transition-state theory on optB88-vdW//r2SCAN+rVV10 predicts that the reaction Mo(CO)6 → Mo(CO)5* + CO* at a full inhibitor layer of butylphosphonic acid (bound by BuPO3H2 → PC4H10O3* + ½ H2; 5.4 per nm²), less one molecule per cell, on bare W(110) (1.48 nm² cell, gas at 10 Pa) (remark: not checked against measurements; a higher saddle may lie on the way; from a constrained structure, not a true saddle; the inhibitors move aside, over an unknown barrier; the reference layer relaxed to a lower form; with estimated vibrations) has a log10 k_fwd (k_fwd in s⁻¹, adsorbed reactant) at 250 °C of -18.1. r2SCAN+rVV10 gives Pt_2/Ge(100)-p(2×2), clean, asymmetric dimers (lowest form found, including any reaction with the surface) (remark: this method missed its lab check; may include a change of the surface itself; it reacts with the surface, and a lower structure may well be missing) an energy per atom above the bulk-metal reference of 0.26 eV and a binding energy per atom relative to free atoms (positive = bound) of 5.85 eV. PBEsol at r2SCAN's lattice gives C on O's site in monoclinic HfO2 [P21/c] (charge -2, at a 4-fold site of O, C1 symmetry) a ⟨d(C–Hf)⟩ over 4 Hf neighbors of the defect C of 2.117 Å. r2SCAN ΔSCF on r2SCAN+rVV10 geometries predicts that an N atom (bonded to H, N and C; donating an H bond to O) of intact adsorbed benzotriazole on amorphous Al2O3 with 7.2 OH per nm² (coverage 0.90 per nm²) (remark: its lab check passed, but had no case like this; one small patch, and a learned potential made the glass; the surface is metastable, as it has a lower form) has a N 1s binding energy (referenced to the vacuum level of the adsorbate-free surface, calibrated to one measured line) of 406.37 eV. r2SCAN meta-GGA gives an In atom (bonded to 4 O; to 5 O without the defect; 2.88 Å from the defect) at an O vacancy (charge 0; the missing O was bonded to 3 In and 1 Zn; nearest metals In at 1.7 Å, Zn at 2.0 Å, In at 2.5 Å, In at 2.9 Å and In at 2.9 Å) in amorphous InGaZnO4 of low density (5.53 g/cm³) (remark: not checked against measurements; a learned potential made the glass; with the core hole its sign may differ) a ΔEB(In 1s, initial state) with respect to the pristine-film In average of 0.10 eV and a ΔEB(In 1s, initial state) with respect to the same site in the defect-free cell of 0.02 eV. rev-vdW-DF2//r2SCAN+rVV10 gives acetic acid adsorbed on amorphous Si3N4 with 4.3 NH2 and 4.3 NH per 100 Å² of surface (1.16 nm² cell) (remark: not checked against measurements; one patch of a glass that a learned potential made; the slab has a lower form) an energy of molecular adsorption, with negative values meaning bound of -0.93 eV. r2SCAN-D4//ωB97X-D3(BJ) gives gaseous TeCl3 (name: tellurium trichloride) (remark: not checked against measurements) a first vertical ionization energy of 9.14 eV, an adiabatic ionization energy (AIE) of 7.91 eV, a vertical electron affinity of 2.77 eV and an anion vertical detachment energy of 3.64 eV. r2SCAN ΔSCF on r2SCAN+rVV10 geometries gives a surface Si atom (bonded to 2 Si, and to 2 O of the adsorbate; 0.7 Å above the adsorbate-free surface's top heavy atom) beside reacted H2O2 (split into 2 × OH (on Si)) on (111) face of silicon whose topmost atoms each carry a single hydrogen atom (coverage 0.87 per nm²) (remark: other products may be lower) a Si 2p3/2 binding energy (referenced to the vacuum level of the adsorbate-free surface, calibrated to one measured line) of 105.53 eV, a XPS chemical shift of Si 2p3/2 from the substrate component of 1.54 eV, an initial-state term of ΔEB(Si 2p3/2) relative to the substrate line of 0.82 eV and a relaxation contribution to the Si 2p3/2 chemical shift with respect to the substrate peak of 0.72 eV. ωB97M-V//PBE0-D3(BJ) predicts that the gas-phase reaction RuCpMe(CO)2 → RuMe(CO)2 + Cp (remark: not checked against measurements; unsure, as CCSD(T) disagrees) has a ΔH_diss(298 K) of the bond of 414.7 kJ mol⁻¹, a Gibbs free energy change of the reaction at 298 K and 1 bar of 347 kJ mol⁻¹, a Gibbs free energy change of the reaction at 500 K and 1 bar of 302 kJ mol⁻¹ and a Gibbs free energy change of the reaction at 700 K and 1 bar of 257 kJ mol⁻¹. RPBE//rev-vdW-DF2 gives the reaction H2* → 2 H* on Si-terminated tetragonal MoSi2(112) precovered with 9.7 H per nm² (1.24 nm² cell) (remark: the surface itself rearranges; the barrier may be too high, as the path starts above the reactants' lowest state; the layer rearranges into a higher form than its reference, and a lower one may exist; DFT didn't follow the whole path) an activation barrier for the back reaction starting from separately adsorbed products of 1.27 eV. r2SCAN meta-GGA predicts that LaNiSi [I41md] (r2SCAN structure) has a G/A (ballistic) across (001) of 0.245 ×10¹⁵ S/m², a G/A (ballistic) across (100) of 0.387 ×10¹⁵ S/m², a G/A (ballistic) across (110) of 0.416 ×10¹⁵ S/m², a G/A (ballistic) across (101) of 0.382 ×10¹⁵ S/m² and a G/A (ballistic) across (111) of 0.410 ×10¹⁵ S/m². PBE0-D3(BJ) on r2SCAN+rVV10 geometries predicts that the reaction Si-N + H2O → Si-OH + H-N of one molecule with one Si-N bond in amorphous Si46N32C26H28 (SiCN:H, [H] = 21 at.%) (at one 1.79 Å bond picked for a low transition state and for a low product, with the attacked Si bonded to 1 H and 3 N, and the leaving N to 3 Si at angles of 89° and 120° to the bond) (remark: barely checked against measurements; the glass is a bond-switching model; this glass's gap and easiest reactions may be those of defects; probably about 0.2 eV too low, to judge by coupled cluster on molecules; the highest of 2 saddles) has a transition-state energy relative to the gas-phase molecule and pristine glass of 0.27 eV and a reaction barrier measured from the molecule's most stable state beside the bond of 0.92 eV. DFT (PBEsol) predicts that La-substituted polar orthorhombic ZrO2 with La on 6.25% of cation sites and 1.56% of the O sites vacant to compensate it ((001) film at 0% biaxial strain, one quasi-random Zr30La2O63 cell, single domain, axis 1 the long one and 3 along the polarization as counted from fluorite) (remark: not checked against measurements) has a C11 of 331 GPa, a C22 of 344 GPa, a C33 of 343 GPa, a C23 of 120 GPa, a C13 of 108 GPa and a C12 of 133 GPa. HSE06 + Boltzmann transport with a constant mean free path gives Li2MgTl [Fm-3m] (r2SCAN structure) (remark: the same calculation in r2SCAN missed its lab check) a weak-field ordinary Hall coefficient at 295 K of 0.823 ×10⁻¹⁰ m³/C. RPBE gives interstitial fluorine (F_{i}) diffusion in hcp cobalt metal [P63/mmc] (path: the lowest for long-range travel) (remark: a rival form or path lies close; it may have changed its form; this method missed its lab check) an activation energy for migration under +2% biaxial strain in the (001) plane of 0.539 eV. transition-state theory on rev-vdW-DF2//r2SCAN+rVV10 predicts that the reaction PH3(g) → PH2* + H* (dissociative adsorption) at the two atoms of one dimer (bare Ge and bare Ge) on clean Ge0.875Sn0.125(001)-(2×1) at the in-plane lattice constant of Ge (−1.9% strain) (2.56 nm² cell) (remark: r2SCAN+rVV10 missed its lab check on barriers; one random arrangement of the alloy) has a log10 r (r in s⁻¹ per free site), from the gas phase at 1 Torr and 300 °C of 1.1, a log10 r (r in s⁻¹ per free site), from the gas phase at 1 Torr and 400 °C of 1.3, a log10 r (r in s⁻¹ per free site), from the gas phase at 1 Torr and 500 °C of 1.4, a log10[k(300 °C)/s⁻¹], starting from the adsorbed state of 5.2, a log10[k(400 °C)/s⁻¹], starting from the adsorbed state of 6.2 and a log10[k(500 °C)/s⁻¹], starting from the adsorbed state of 7.0. RPBE//rev-vdW-DF2 predicts that *CH3NCH2 → *CH3NCH + *H on CoSi2(111) (Si-terminated) (remark: not checked against measurements) has a ΔE_rxn (species adsorbed separately) of -0.24 eV. r2SCAN meta-GGA gives a C vacancy near the interface of SiO2 on the polar faces of 4H-SiC (3.8 Å into the 4H-SiC from interface 1, the Si face, (0001), of 4H-SiC against SiO2, at a site bonded to 4 Si) (remark: one site in one model; the same calculation in HSE06 missed its lab check) a position of the +2/+1 charge transition level relative to the valence-band maximum of 4H-SiC of 0.97 eV, a position of the +1/0 charge transition level relative to the valence-band maximum of 4H-SiC of 1.32 eV, a position of the 0/-1 charge transition level relative to the valence-band maximum of 4H-SiC of 2.09 eV and a position of the -1/-2 charge transition level relative to the valence-band maximum of 4H-SiC of 2.21 eV. DFT-LDA gives polar orthorhombic (Pca21) HfO2 with Ba on 3.12% of the cation sites and compensating vacancies on 1.56% of the O sites (clamped to the polar phase's (111) plane at -2% biaxial strain, in its own lowest orientation, one quasi-random Hf31BaO63 cell) (remark: not checked against measurements) a minimum pseudocubic lattice parameter of 4.942 Å, an intermediate pseudocubic lattice constant of 4.983 Å and a length of the longest pseudocubic cell edge of 5.158 Å. DFT (PBEsol) predicts that the band of the rock of CH3 bonded to C (mixed with the rock of CH3 bonded to N; the highest in wavenumber of 3 such; 3 modes per cell) at the reacting site before the step O-H* + O-Hf(NEtMe)3* → (O)2Hf(NEtMe)2* + HNEtMe (earlier: Hf(NEtMe)4 binds at O-H and loses NEtMe as HNEtMe) on amorphous SiO2 with 4.1 OH per nm² (1.5 nm² cell) (remark: such values missed their lab check in r2SCAN+rVV10; one small patch, and a learned potential made the glass) has an intensity-weighted harmonic frequency ΣI_iω_i/ΣI_i of 1046 1/cm. HSE06-D3(BJ)//r2SCAN+rVV10 predicts that the reaction AlCH3(g) + H* → AlH(CH3)* (insertion in a surface bond) at a surface Si atom on 4H-SiC(0001) covered with H (0.98 nm² cell) (remark: not checked against measurements) has a ΔE_ads before reaction (negative if bound) of -0.42 eV and a reaction energy ΔE, separated reactants → product of -1.49 eV. scalar-relativistic r2SCAN gives an isolated pair of neutral Mo and Hg atoms (lowest electronic state found) a HOMO eigenvalue at an interatomic distance of 2.6 Å of -4.30 eV and a HOMO eigenvalue at an interatomic distance of 2.8 Å of -4.42 eV. r2SCAN+SOC + Boltzmann transport with a constant mean free path predicts that SrPd2Ge2 [I4/mmm] (r2SCAN structure) (remark: the same calculation in r2SCAN missed its lab check) has an ordinary low-field Hall coefficient RH for B ∥ a at 295 K (negative for electrons) of 0.183 ×10⁻¹⁰ m³/C, an initial slope dρ_H/dB of the ordinary Hall resistivity at 295 K for B ∥ c (negative if electron-like) of 0.704 ×10⁻¹⁰ m³/C and a direction-averaged ordinary low-field Hall coefficient RH at 295 K (negative for electrons) of 0.357 ×10⁻¹⁰ m³/C. r2SCAN+rVV10//rev-vdW-DF2 gives splitting of molecularly adsorbed O2 into 2 O adatoms on Al/Rh-terminated RhAl(110) (remark: the same calculation in rev-vdW-DF2 missed its lab check; it probably has a faster way to split) a forward activation barrier from the adsorbed reactant of 0.05 eV and an energy of the activated complex relative to the reactant in the gas phase of -1.29 eV.